Computed values

non-crystalline In-Zn oxide of metal composition In:Zn = 1:1, In atom (bonded to 6 O; 3.49 Å from the defect) at an O vacancy with one H 2.0 Å away (charge -1; as H on metal; the missing O was bonded to 3 In and 1 Zn; the metals nearest to the vacant site are Zn at 1.5 Å, In at 2.0 Å, In at 2.3 Å, In at 2.8 Å and In at 3.0 Å) by DFT-r2SCAN (remark: not checked against measurements; a learned potential made the glass; it may ionize in a larger cell; metals trap two of the electrons, and in HSE06 such forms are almost never as stable as charge +1; without the cell's charged background, about 0.2 eV higher per unit of positive charge; with the core hole its sign may differ) → initial-state In 1s binding-energy shift (relative to its element's mean in the defect-free film) 0.07 eV, initial-state In 1s binding-energy shift (relative to the same atom without the defect) -0.14 eV
reaction SiH3CH3* → CH3* + SiH3* on Si-terminated MnP-type RhSi(011) (axes b < a < c) precovered with 20.2 Rh per nm², supercell area of 1.58 nm² by rev-vdW-DF2 (remark: this method missed its lab check on clean surfaces' barriers; it may split as it lands; the path may rise further; only an estimate, as no saddle converged; further bonds break past the saddle) → activation barrier from the adsorbed reactant 0.03 eV
amorphous InGaZnO4 with 6.9 OH groups/nm², surface Zn atom (bonded to 4 O; 2.6 Å below the adsorbate-free surface's top heavy atom) beside the adsorbed product of the step O-Si(OEt)3* + H2O → O-Si(OH)(OEt)2* + EtOH (earlier: Si(OEt)4 binds at O-H and loses OEt as EtOH), surface coverage 0.86 nm⁻² by r2SCAN+rVV10 (remark: one small patch, and a learned potential made the glass; the surface is metastable, as it has a lower form; the product may have lower forms) → shortest bond length Zn-O 1.89 Å, longest bond length Zn-O 2.05 Å
a Si vacancy near the interface of SiO2 on Si0.5Ge0.5(001) strained to Si, 0.6 Å into the amorphous SiO2 from interface 1, at a site bonded to 1 Ge + 2 O + 1 Si by DFT-HSE06 (remark: one site in one model; its rebonding leaves an atom further out short of a bond; not converged with the cell's size; this method missed its lab check) → vertical level above valence band of Si0.5Ge0.5 (charge 0 to -1) 0.32 eV, relaxation energy after the vertical transition (charge 0 to -1) 0.27 eV, vertical level above valence band of Si0.5Ge0.5 (charge -1 to 0) -0.13 eV, relaxation energy after the vertical transition (charge -1 to 0) 0.18 eV, mass-weighted displacement ΔQ between the charge states (0/-1) 3.2 amu^½ Å
non-crystalline Ga-Zn oxide of metal composition Ga:Zn = 2:1, O atom (bonded to 3 Ga; to 4 Ga without the defect; 3.52 Å from the defect) at an O vacancy (charge +2; the missing O was bonded to 2 Ga and 1 Zn; nearest metals Zn at 1.7 Å, Ga at 2.2 Å, Ga at 2.6 Å, Ga at 3.1 Å and Zn at 3.1 Å) by DFT-r2SCAN (remark: such values missed their lab check; a learned potential made the glass; includes a lasting rearrangement of the glass) → quadrupole coupling C_Q of ¹⁷O 6.00 MHz, field-gradient asymmetry η 0.50
W (Im-3m, cubic), solute Os atoms by optB86b-vdW on r2SCAN geometries (remark: the same calculation in r2SCAN missed its lab check on differences between solutes) → equilibrium activation energy of diffusion by vacancies, from its most stable site 4.39 eV
gaseous phosphoryl chloride (POCl3), O atom (bonded to P), free molecule by CCSD(T) with a fixed core hole on r2SCAN+rVV10 geometries → core-level O 1s binding-energy shift (relative to O bonded to 2 H in gaseous H2O) -1.96 eV
α-quartz SiO2(10-10) with a vicinal silanol density of 7.6 nm⁻², band of the symmetric Si-C stretch of CH3 bonded to Si (mixed with the symmetric Si-O stretch of O bonded to two Si; one mode per cell) at the reacting site after the step O-H* + SiMe3(NMe2) → O-SiMe3* + HNMe2, 1.3 nm² surface cell by r2SCAN+rVV10 (remark: the product may have lower forms) → mean length of the stretching bonds 1.855 Å, Cartesian force constant between the bond's two atoms (along the bond) 15.5 eV/Å²
CoCl adsorbate on the CoAl(110) slab with mixed Al–Co termination and a pre-existing adlayer of 3.3 CH3CH(CH2)CH3 units per nm², supercell area of 0.91 nm² by rev-vdW-DF2 → net Bader charge on the adsorbate -0.53 e, work function change on adsorption 0.71 eV, highest harmonic wavenumber of the adsorbate 394 cm-1
ZrF4 (amorphous), reaction ZrBr4* → Zr vacancy + ZrBr4(g) at a top Zr atom (originally bonded to 6 F), 1.39 nm² supercell by HSE06-D3(BJ)//r2SCAN+rVV10 (remark: not checked against measurements; a state may be metastable; one site of one small amorphous model) → desorption energy of the etch product 1.14 eV
N vacancy near the interface of SiO2 deposited on the polar faces of Al0.25Ga0.75N, 5.9 Å into the Al0.25Ga0.75N from interface 2, the N face, (000-1), of Al0.25Ga0.75N against SiO2, total charge +2, reaction: H in the N vacancy → the vacancy + H on a nearby anion by DFT-r2SCAN (remark: one path at one site in one model; the products have a lower arrangement; only H's modes are counted; not checked against measurements) → zero-point correction to the forward barrier (with hydrogen) -0.001 eV, zero-point correction to the forward barrier (with deuterium) -0.001 eV, zero-point correction to the reverse barrier (with hydrogen) -0.152 eV, zero-point correction to the reverse barrier (with deuterium) -0.108 eV, zero-point correction to the reaction energy (with hydrogen) 0.151 eV, zero-point correction to the reaction energy (with deuterium) 0.107 eV
ordered Hf0.5Zr0.5O2 (Pc, monoclinic), titanium-fluorine pair (Ti_Hf–F_O), polar orthorhombic phase, Hf and Zr in alternate (001) planes, charge 0, spin 1/2, on the O site with 2 Hf and 1 Zr at a mean 2.11 Å, about C1 symmetry, nucleus: Zr with 7 O at 2.04 to 2.25 Å, 3.35 Å from the atom with the most spin by DFT-HSE06 → net spin on the atom (in its Voronoi cell) 0.002 electrons, net s spin on the atom (in its PAW sphere) 0.001 electrons, net d spin on the atom (in its PAW sphere) 0.002 electrons
ZrSi2 (Cmcm), Li on Si's site, the lowest of the inequivalent sites, rich limits set by the pure elements or spontaneous vacancies, ignoring other compounds by optB86b-vdW on r2SCAN geometries (remark: not checked against measurements) → solution energy (Zr-rich, Li from bulk Li) -0.62 eV, solution energy (Si-rich, Li from bulk Li) 0.39 eV
Al2Cu (I4/mcm, tetragonal), substitutional vanadium on the aluminum site by optB86b-vdW on r2SCAN geometries (remark: not checked against measurements) → solution energy (against bulk V and bulk Al) 0.77 eV
bare Ir(111) surface, Cl atom (bonded to Si) of intact adsorbed SiCl2, surface coverage 0.98 nm⁻² by RPBE ΔSCF on r2SCAN+rVV10 geometries (remark: not checked against measurements; at best metastable, as a reacted form is lower) → core-level Cl 2p3/2 binding-energy shift (relative to Cl bonded to Si in gaseous SiCl2, after adding the adsorbate-free surface's work function) -1.80 eV
P-4m2 Si3Ge with 3.8×10²⁰ Te atoms/cm³ occupying 1.04% of the Si positions, ordered alloy, periodic neutral dopants, 2Si+2Ge neighbor site, undoped r2SCAN lattice parameters, site sym. mm2, w/o SOC by DFT-r2SCAN (remark: the same calculation in HSE06 missed its lab check; another form is close in energy, and other methods may prefer it) → optical effective mass along c (undoped host with as many electrons in rigid bands) 0.426 m_e, optical effective mass perpendicular to c (undoped host with as many electrons in rigid bands) 0.453 m_e
interstitial H in amorphous In-W-O with an In/W atomic ratio of 14/1, structure 6, 156 atoms per cell by HSE06 (relaxed in HSE06) (remark: a learned potential made the glass; not checked against measurements; the RPA puts such levels lower in energy) → transition level below conduction band (+1/-1, between each charge's most stable site, counting only the hydride at -1) -1.19 eV, transition level below conduction band (+1/-1, between each charge's most stable site) -0.93 eV
Ga2O3 in the amorphous state, O atom (bonded to 3 Ga; 2.31 Å from the defect) at an O vacancy (charge +2; the missing O was bonded to 3 Ga; nearest metals Ga at 2.3 Å, Ga at 2.3 Å, Ga at 2.5 Å, Ga at 3.1 Å and Ga at 3.1 Å) by HSE06 on r2SCAN geometries (remark: such values missed their lab check; a learned potential made the glass) → quadrupole coupling C_Q of ¹⁷O 7.03 MHz
bare GaN(10-10) with an in-plane strain of −1.5%, reaction NH3(g) → NH2* + H* (dissociative adsorption; NH2 goes to the Ga atom and H to the N atom) at two bonded surface atoms (bare Ga and bare N), 1.28 nm² supercell by transition-state theory on rev-vdW-DF2//r2SCAN+rVV10 (remark: r2SCAN+rVV10 missed its lab check on barriers) → log10 of the rate constant of crossing the barrier in s⁻¹ (from the adsorbed state, 700 °C) 9.3, log10 of the rate constant of crossing the barrier in s⁻¹ (from the adsorbed state, 900 °C) 10.0, log10 of the rate constant of crossing the barrier in s⁻¹ (from the adsorbed state, 1100 °C) 10.5
isolated Al adatom on Ru(0001) under 3% biaxial tensile strain by transition-state theory on PBEsol with r2SCAN+rVV10's prefactor (remark: not checked against measurements) → rate per path of hopping in the easiest direction (25 °C) 6.8e+08 s⁻¹, rate per path of hopping in the easiest direction (100 °C) 3.9e+09 s⁻¹, rate per path of hopping in the easiest direction (250 °C) 2.9e+10 s⁻¹, rate per path of hopping in the easiest direction (400 °C) 8.7e+10 s⁻¹
gas-phase conversion of TaI5 to Ta(PH2)I4 via protonolysis by PH3 with release of HI by transition-state theory with Eckart tunneling on PW6B95-D3(BJ)//ωB97X-D3(BJ) (remark: the same calculation in ωB97M-V missed its lab check on rates) → log10 of the rate constant in cm³ molecule⁻¹ s⁻¹ (100 °C, high-pressure limit) -22.2, log10 of the rate constant in cm³ molecule⁻¹ s⁻¹ (200 °C, high-pressure limit) -20.4, log10 of the rate constant in cm³ molecule⁻¹ s⁻¹ (300 °C, high-pressure limit) -19.1, log10 of the rate constant in cm³ molecule⁻¹ s⁻¹ (400 °C, high-pressure limit) -18.2
α-Al2O3, interstitial nickel (Ni_i), charge -1, spin 1/2, about C1 symmetry, nucleus: Ni with 3 O at 1.97 to 2.22 Å and 4 Al at 2.18 to 2.28 Å, part of the defect and with the most spin by r2SCAN on HSE06 geometries (remark: this charge is never the stable one) → net spin on the atom (in its Voronoi cell) 0.200 electrons
GaN (hexagonal, P63mc) with 2.78% P occupancy on the N site (1.2×10²¹ cm⁻³), periodic dopants in charge state q = 0, undoped lattice parameters from r2SCAN, w/o SOC by LAK on r2SCAN geometries (remark: not checked against measurements) → shift on doping of the lowest level into which the valence band edge splits -0.241 eV, spectral weight of the lowest level into which the valence band edge splits 41 %, shift on doping of the second-lowest level into which the valence band edge splits 0.299 eV, spectral weight of the second-lowest level into which the valence band edge splits 55 %
a free-standing (111) film of 6 cation layers cut from monoclinic (P21/c) HfO2, bare, doped with 2 Al for Hf and 1 O vacancy per 49 Å² cell, dopants in the middle layers by r2SCAN+rVV10 (remark: not checked against measurements; the k-mesh can miss a band edge) → ionisation energy (face with the higher vacuum level) 7.18 eV, ionisation energy (face with the lower vacuum level) 6.70 eV, electron affinity (face with the higher vacuum level) 2.97 eV, electron affinity (face with the lower vacuum level) 2.49 eV, theoretical band gap (counting any surface states) 4.2 eV
hydroxylated wurtzite ZnO(0001), with 5.6 bridging OH per nm², surface O atom (bonded to 2 H and Zn; donating 2 H bonds to O; 0.6 Å above the adsorbate-free surface's top heavy atom) beside reacted SiH2Cl2 (split into ClH2Si (on O) and Cl (on Zn)), coverage 0.92 per nm² by PBEsol ΔSCF on r2SCAN+rVV10 geometries (remark: its lab check passed, but had no case like this; the slab has an unscreened polarization field; the slab's own field lowers the top's lines by roughly 0.2 eV against the substrate's; other products may be lower) → core-level O 1s binding energy (from the vacuum level of the adsorbate-free surface, calibrated to one measured line) 535.82 eV, core-level O 1s binding-energy shift (relative to the substrate's own line) 2.30 eV
loss of H⁺ from [TeO(C6H4O2)(OH)3]⁻ to give [TeO2(C6H4O2)(OH)2]²⁻ in aqueous solution, ligand, in any protonation state: catecholate by DLPNO-CCSD(T)/CBS//B3LYP-D4 plus ωB97M-V/SMD solvation with no outer waters and a literature proton hydration energy (remark: the same calculation in ωB97M-V/SMD missed its lab check; the method's mean absolute error on like measurements is 4.4 log units) → pKa at 25 °C 13.5
F-covered Ag(111) at a coverage of 3.5 F atoms/nm², starting from the clean surface, reaction 1/2 F2(g) → F(surface), 0.86 nm² supercell by RPBE//r2SCAN+rVV10 (remark: r2SCAN+rVV10 missed its lab check) → mean reaction energy (from zero up to this coverage) -2.22 eV, mean reaction energy (from 1.2 per nm² up to this coverage) -2.22 eV
Re at the Σ5 symmetric tilt grain boundary on the (310) plane with [001] tilt axis in fcc Cu, solute on the Cu site 3.3 Å away from the interface plane, boundary area of 0.81 nm² per solute atom by DFT-r2SCAN (remark: this method missed its lab check) → segregation energy from a substitutional site in bulk Cu (negative if bound) -0.16 eV
gas-phase dissociative electron attachment e⁻ + Ti(GeH3)(NMe2)3 → Ti(NMe2)3⁻ + GeH3 by PBE0-D3(BJ)//ωB97X-D3(BJ) (remark: not checked against measurements; a ground state's spin is unsure) → thermochemical threshold energy at 0 K 2.38 eV
4H-CSi, fluorine-scandium pair (F_i–Sc_Si), energetically preferred configuration in each charge state by DFT-HSE06 (remark: not checked against measurements) → transition level above the valence band top at a hydrostatic volume change of -1.5% (0/-2) 1.591 eV, transition level above the valence band top at a hydrostatic volume change of +1.5% (0/-2) 1.628 eV, transition level above the valence band top at -2% biaxial strain in the (001) plane (0/-2) 1.650 eV, transition level above the valence band top at +2% biaxial strain in the (001) plane (0/-2) 1.392 eV, transition level above the valence band top at -1% strain under uniaxial stress along [100] in the most favourable orientation (0/-2) 1.556 eV, transition level above the valence band top at +1% strain under uniaxial stress along [100] in the most favourable orientation (0/-2) 1.529 eV
non-crystalline In–Ga–Zn oxide with [In]:[Ga]:[Zn] = 3:2:1, In atom (bonded to 6 O at 2.08 to 2.54 Å), sample 8, generated by quenching, no defect introduced by r2SCAN with semicore states (remark: such values missed their lab check, which had only other elements; a learned potential made the glass) → quadrupole coupling C_Q of ¹¹⁵In 291 MHz
amorphous GeSe, one Ar atom by r2SCAN+rVV10 (remark: not checked against measurements; a learned potential made the glass; in some cells the top is approximate, as no saddle converged, or what the saddle joins is unconfirmed, or the barrier is only a lower bound for its path, or a lower path may be missing) → barrier to permeation (highest point of the easiest path through the glass, relative to the free gas, median over 5 cells) 1.53 eV, barrier to permeation with zero-point energy (highest point of the easiest path through the glass, relative to the free gas, median over 5 cells) 1.56 eV, barrier to diffusion (highest point of the easiest path through the glass, relative to the lowest site, median over 5 cells) 1.53 eV, barrier to diffusion with zero-point energy (highest point of the easiest path through the glass, relative to the lowest site, median over 5 cells) 1.52 eV